DFT results

| Formula | Symmetry | System | Method | Result |
|---|---|---|---|---|
| ordered Cs₀.₅Rb₀.₅Br₃ | No. 97 | gap: HSE06, wavelength: 589, thickness: 500 | an independent-particle absorption spectrum with spin-orbit coupling (r2SCAN, with HSE06's shift) | computed absorption onset relative to the band gap with spin–orbit coupling 0.00 eV; index of refraction at λ = 589 nm with spin–orbit interaction 2.38; double refraction at a wavelength of 589 nm with spin-orbit effects included 1.092 |
| GeSe | No. 63 | gap: own, wavelength: 589, thickness: 500 | an independent-particle absorption spectrum with spin-orbit coupling (PBE, with r2SCAN+rVV10's shift) | computed absorption onset relative to the band gap with spin–orbit coupling 0.40 eV; polarization anisotropy of the absorption onset with spin-orbit coupling 0.31 eV; absorption coefficient at 589 nm with SOC 114.73 per μm; maximum theoretical photovoltaic efficiency of a 500 nm thick absorber layer including spin-orbit coupling 10.7 %; index of refraction at λ = 589 nm with spin–orbit interaction 5.01; double refraction at a wavelength of 589 nm with spin-orbit effects included 1.618 |